orthorhombic SrPtH4 [Immm], sheared by +1.12% between the [001] and [100] axes
functional: DFT-HSE06
mean electron mass: 0.30 electron masses

rhombohedral LiAuH2 [R-3m]
functional: DFT-HSE06
mean electron mass: 0.12 electron masses

orthorhombic MgCoGaO4 [Imma]
functional: DFT-PBEsol
remark: doubtful: the gap is so narrow that the bands may be inverted
mean electron mass: 0.65 electron masses

rhombohedral Ga4BP5 [R3m]
functional: DFT-r2SCAN
mean electron mass: 0.23 electron masses

monoclinic Ba4SbBr5 [C2/m]
functional: DFT-r2SCAN
mean electron mass: 0.77 electron masses

rhombohedral MgZnSn2O6 [R3]
functional: DFT (LDA)
mean electron mass: 0.23 electron masses

trigonal TlNiAlF6 [P312]
functional: DFT-HSE06
mean electron mass: 4.35 electron masses

monoclinic CBr4 (carbon tetrabromide) [C2/c], external pressure of 8 GPa
functional: rVV10
mean electron mass: 1.31 electron masses

monoclinic Pb2HgS2Te [Cm]
functional: DFT (LDA)
remark: doubtful: the gap is so narrow that the bands may be inverted
mean electron mass: 0.25 electron masses

cubic YOH [F-43m], constrained to the LaOH lattice
functional: DFT-HSE06
mean electron mass: 0.64 electron masses

monoclinic KLiTeBr4Cl2 [C2]
functional: DFT-PBEsol
mean electron mass: 1.04 electron masses

triclinic C20H20S2 [P-1]
functional: DFT (LDA)
mean electron mass: 2.24 electron masses